Calculated properties

At the HSE06 level, a vacancy of Ga in β-Ga2O3 [C2/m] (on the Ga site with 4 O neighbours at a mean 1.84 Å, net spin 1 μB at charge 0 and 2 μB at charge -1, in a metastable form at charge 0) (remark: one charge is never the lowest (negative U); may be a broken-symmetry spin state) shows a trap level Et − Ev (1-/0) of 1.17 eV and a trap depth Ec − Et (1-/0) of 3.04 eV.
At the HSE06 level, O_S in a puckered SnS single layer without substrate (remark: the defect holds the carrier little better than the perfect sheet does; the carrier is lower when delocalised; the same atoms are lower as another defect; one charge is never the lowest in HSE06 (negative U); such values missed their lab check) shows a trap level Et − Ev (2-/1-) of 2.22 eV, a trap depth Ec − Et (2-/1-) of 0.01 eV and a Fermi-level position of the -1/-2 charge-state transition, with the vacuum level as zero of -2.99 eV.
According to r²SCAN+rVV10 with HSE06 band edges, gallium substituting for tungsten in 2H-WSe2 (remark: this method missed its lab check) has a trap level Et − Ev (1-/0) of 0.58 eV, a trap depth Ec − Et (1-/0) of 0.92 eV, a trap level Et − Ev (2-/1-) of 1.07 eV and a trap depth Ec − Et (2-/1-) of 0.43 eV.
At the DD-r²SCAN level, a silicon-site vacancy in α-quartz SiO2 [P3221] (net spin 0 μB at charge 0 and 1 μB at charge -1, in a metastable form at charge 0) (remark: may be a broken-symmetry spin state; one charge is never the lowest (negative U)) shows a trap level Et − Ev (1-/0) of 5.09 eV and a trap depth Ec − Et (1-/0) of 5.49 eV.
According to DD-RSH-CAM, scandium substituting for tungsten in tungstenite (WS2) [P63/mmc] (remark: less sure for a partly filled d or f shell; this method missed its lab check) has a trap level Et − Ev (2-/1-) of 0.99 eV and a trap depth Ec − Et (2-/1-) of 0.63 eV.
At the r²SCAN+rVV10 + SOC level, an adatom of Al on free-standing monolayer InSe (remark: such values missed their lab check) shows a trap level Et − Ev (1+/2+) of -0.32 eV, a trap depth Ec − Et (1+/2+) of 2.37 eV and a Fermi-level position of the +2/+1 charge-state transition, with the vacuum level as zero of -6.56 eV.
At the dielectric-dependent range-separated hybrid r²SCAN level, interstitial Se inside the layer in free-standing monolayer GaSe (remark: such values missed their lab check) shows a trap level Et − Ev (1-/0) of 3.30 eV, a trap depth Ec − Et (1-/0) of 0.43 eV, a Fermi-level position of the 0/-1 charge-state transition, with the vacuum level as zero of -3.49 eV, a trap level Et − Ev (2-/1-) of 3.48 eV, a trap depth Ec − Et (2-/1-) of 0.26 eV and a Fermi-level position of the -1/-2 charge-state transition, with the vacuum level as zero of -3.31 eV.
According to r2SCAN, substitutional oxygen in cubic diamond (C) (in its lowest form at each charge) (remark: the spin is unsure) has a trap level Et − Ev (1-/0) of 3.55 eV, a pressure coefficient of the energy separation from the VBM up to the (0/-1) level of 4 meV/GPa and a pressure dependence of the (0/-1) level depth below EC, d(EC − ET)/dP of 1 meV/GPa. As measured, C60 (Fm-3m) has a defect level below the conduction band of 0.3 eV (film, for O, acceptor-like recombination centre).
According to G₀W₀@r²SCAN + r²SCAN relaxation energies, phosphorus substituting for nitrogen in beta-Si3N4 [P63/m] (on the 6h site with 3 Si neighbours at a mean 1.74 Å) (remark: the host's gap may be too narrow; not converged with the cell's size; not checked against measurements) has a trap level Et − Ev (0/1+) of 0.93 eV and a trap level Et − Ev (2-/0) of 5.48 eV.
According to HISS, tungsten substituting for zirconium in baddeleyite (ZrO2) (net spin 2 μB at charge 0 and 3 μB at charge -1) (remark: this method missed its lab check) has a trap level Et − Ev (1-/0) of 5.39 eV and a trap depth Ec − Et (1-/0) of 0.74 eV.
According to DD-RSH-CAM, interstitial Ta in 4H-SiC [P63mc] (remark: a lower state may be missing; spin-orbit coupling matters here, and is left out; less sure for a partly filled d or f shell; this method missed its lab check) has a trap level Et − Ev (0/1+) of 2.47 eV, a trap depth Ec − Et (0/1+) of 0.87 eV, a trap level Et − Ev (1-/0) of 2.83 eV and a trap depth Ec − Et (1-/0) of 0.51 eV.
At the r²SCAN with HSE06 band edges + a polaron self-interaction correction level, phosphorus substituting for nitrogen in ordered Ga0.125Al0.875N [Cm] (an ordered alloy, on the 2a site with 3 Al + 1 Ga neighbours at a mean 1.91 Å) (remark: may be too deep; the host's gap may be too narrow) shows a trap level Et − Ev (0/1+) of 1.09 eV and a trap depth Ec − Et (0/1+) of 4.14 eV.
At the HSE06 level, boron at an interstitial site in rhombohedral Bi2Te3 [R-3m] (remark: a lower state may be missing; spin-orbit coupling matters here, and is left out; this method missed its lab check) shows a trap level Et − Ev (1+/3+) of 0.46 eV and a trap depth Ec − Et (1+/3+) of 0.37 eV.
At the HSE06 level, technetium substituting for hafnium in m-HfO2 (in its lowest form at each charge) (remark: not checked against measurements) shows a trap level Et − Ev (1-/0) of 3.89 eV, a pressure coefficient of the energy separation from the VBM up to the (0/-1) level of 15 meV/GPa and a pressure dependence of the (0/-1) level depth below EC, d(EC − ET)/dP of -15 meV/GPa.
According to r²SCAN+rVV10, C_B in free-standing monolayer h-BN (remark: the electrons may not be bound; such values missed their lab check) has a trap level Et − Ev (1-/0) of 5.25 eV and a Fermi-level position of the 0/-1 charge-state transition, with the vacuum level as zero of -0.79 eV.
According to r2SCAN, hydrogen at an interstitial site adjacent to interstitial oxygen in InGaZnO4 [P2/m] (with its cations ordered, net spin 0 μB at charge +1 and 1 μB at charge 0, in a metastable form at charge +1) (remark: one charge is never the lowest (negative U); this method missed its lab check) has a trap level Et − Ev (0/1+) of 1.06 eV and a trap depth Ec − Et (0/1+) of 0.73 eV.
According to rev-vdW-DF2, N on S's site in free-standing monolayer MoS2 (2H) under 4% biaxial tension (remark: such values missed their lab check) has a trap level Et − Ev (0/1+) of -0.14 eV, a trap depth Ec − Et (0/1+) of 1.04 eV, a Fermi-level position of the +1/0 charge-state transition, with the vacuum level as zero of -6.08 eV, a trap level Et − Ev (1-/0) of 0.67 eV, a trap depth Ec − Et (1-/0) of 0.23 eV and a Fermi-level position of the 0/-1 charge-state transition, with the vacuum level as zero of -5.27 eV.
According to DD-RSH-CAM + a hydrogenic model with r²SCAN's band mass, Er on Zn's site in Zn2SnO4 [P4122] (on the 4c site with 4 O neighbours at a mean 1.99 Å) (remark: the host's gap may be too wide; this method missed its lab check; 4f levels left out) has a trap level Et − Ev (0/1+) of 4.75 eV and a trap depth Ec − Et (0/1+) of 0.03 eV.
According to r²SCAN+rVV10 with HSE06 band edges + a hydrogenic model with r²SCAN's band mass, gold at an interstitial site in ZB InAs (remark: a lower state may be missing; spin-orbit coupling matters here, and is left out; less sure for a partly filled d or f shell; this method missed its lab check) has a trap level Et − Ev (0/1+) of 0.42 eV and a trap depth Ec − Et (0/1+) of 0.00 eV.
At the r2SCAN level, potassium substituting for aluminum in wurtzite AlN (in its lowest form at each charge) (remark: not checked against measurements) shows a trap level Et − Ev (2-/1-) of 1.72 eV, a pressure coefficient of the energy separation from the VBM up to the (-1/-2) level of 8 meV/GPa and a pressure dependence of the (-1/-2) level depth below EC, d(EC − ET)/dP of 34 meV/GPa.
At the r²SCAN+rVV10 on r²SCAN geometries level, Mo interstitial in amorphous SiOCN with an H content of 11% (mean over cells' lowest sites) (remark: not checked against measurements; the glass is a bond-switching model) shows a trap level Et − Ev (1+/2+) of 1.02 eV and a trap level Et − Ev (0/1+) of 2.07 eV.
At the DD-r²SCAN level, ruthenium substituting for gallium in wurtzite GaN (net spin 0 μB at charge +1 and 1 μB at charge 0) shows a trap level Et − Ev (0/1+) of 2.57 eV and a trap depth Ec − Et (0/1+) of 1.12 eV.
At the DD-RSH-CAM level, molybdenum substituting for tungsten in WO3 [P21/c] (remark: less sure for a partly filled d or f shell; a charge may not be stable) shows a trap level Et − Ev (1-/0) of 3.08 eV and a trap depth Ec − Et (1-/0) of 0.81 eV.
At the r²SCAN with HSE06 band edges level, N on O's site in ferroelectric LiTaO3 [R3c] (remark: an unsure finite-size correction; the host's gap is unsure; this method missed its lab check) shows a trap level Et − Ev (4+/5+) of 1.46 eV and a trap depth Ec − Et (4+/5+) of 3.97 eV.
According to dielectric-dependent range-separated hybrid r²SCAN, Mo-site Ta paired with a neighbouring Te vacancy in free-standing ML 2H-MoTe2 (remark: such values missed their lab check) has a trap level Et − Ev (0/1+) of 0.11 eV, a trap depth Ec − Et (0/1+) of 1.80 eV, a Fermi-level position of the +1/0 charge-state transition, with the vacuum level as zero of -5.29 eV, a trap level Et − Ev (1-/0) of 0.77 eV, a trap depth Ec − Et (1-/0) of 1.13 eV and a Fermi-level position of the 0/-1 charge-state transition, with the vacuum level as zero of -4.63 eV.
According to HSE06, substitutional tellurium in diamond cubic Si [Fd-3m] (net spin 0 μB at charge +2 and 1 μB at charge +1) has a trap level Et − Ev (1+/2+) of 0.73 eV and a trap depth Ec − Et (1+/2+) of 0.41 eV. Measurements on Si (Fd-3m) find a defect level above the valence band of 0.73 eV (for Te, double donor, Te+/Te2+ (A-center), optical threshold, approximate, photo-ESR) and a defect level below the conduction band of 199 meV, or 0.199 eV (for Te, double donor, first donor level (0/+)).
At the HSE06 + a hydrogenic model with r²SCAN's band mass level, yttrium substituting for tin in romarchite (SnO) (remark: an unsure finite-size correction; this method missed its lab check) shows a trap level Et − Ev (0/1+) of 0.33 eV and a trap depth Ec − Et (0/1+) of 0.01 eV.
According to dielectric-dependent range-separated hybrid r²SCAN, interstitial titanium within the layer of free-standing single-layer 1T-PtSe2 (remark: such values missed their lab check) has a trap level Et − Ev (1-/0) of 2.23 eV, a trap depth Ec − Et (1-/0) of 0.25 eV and a Fermi-level position of the 0/-1 charge-state transition, with the vacuum level as zero of -4.22 eV.
According to r²SCAN+rVV10, Sn_S defect in a free-standing 1T-HfS2 monolayer (remark: a shallow level, mostly set by the cell's size; depends on the cell's size; such values missed their lab check) has a trap level Et − Ev (1+/2+) of 1.04 eV, a trap depth Ec − Et (1+/2+) of 0.58 eV and a Fermi-level position of the +2/+1 charge-state transition, with the vacuum level as zero of -5.67 eV.
According to G₀W₀@r²SCAN + r²SCAN relaxation energies, iron substituting for germanium in zinc-blende Ge0.5Si0.5 [F-43m] (remark: less sure for a partly filled d or f shell; not converged with the cell's size; not checked against measurements) has a trap level Et − Ev (1-/0) of 0.83 eV.
At the HSE06 level, a vacancy of N in free-standing monolayer ZrNCl (β) (remark: such values missed their lab check) shows a trap level Et − Ev (1+/2+) of 0.79 eV, a trap depth Ec − Et (1+/2+) of 2.10 eV and a Fermi-level position of the +2/+1 charge-state transition, with the vacuum level as zero of -6.63 eV.
According to HSE06 + a hydrogenic model with r²SCAN's band mass, magnesium at an interstitial site in orthorhombic Ta3N5 (remark: a lower state may be missing; this method missed its lab check) has a trap level Et − Ev (1+/2+) of 2.26 eV, a trap depth Ec − Et (1+/2+) of 0.01 eV, a trap level Et − Ev (0/1+) of 2.27 eV and a trap depth Ec − Et (0/1+) of 0.00 eV.